Simulation summary

trigonal Cd₃Se₂Te(112̄0) surface (P3m1, No. 156), t_film = 6.7 Å by HSE06@PBE → electron affinity 3.9 eV
tetragonal SiO₂(110) surface (I4̄, No. 82), t_film = 12.5 Å by BKS (force field) (remark: doubtful) → surface energy 2.5 J/m² [observed: SiO2 (amorphous): mean surface energy 0.259 J/m² (296 K, surface enthalpy, dried precipitated silica gel, heat of solution calorimetry)]